We ran r2SCAN+rVV10 on a gain peak (mostly the antisymmetric C-H stretch of CH3 bonded to Al) in the infrared difference spectrum (after less before, reacting groups only, field normal to the surface, 20 cm-1 line width) of the step O-SiMe3* + AlMe3 → O-AlMe2* + SiMe4 (earlier: SiMe3(NMe2) binds at O-H and loses NMe2 as HNMe2) on surface-hydroxylated α-Al2O3(0001) with bridge-bonded OH at an areal density of 15.3 nm⁻² (cell area 1.4 nm²) (remark: not checked against measurements; the product may have lower forms) and found that its gain in integrated IR intensity per cell, taken as that of one line of matching height is 26 km/mol.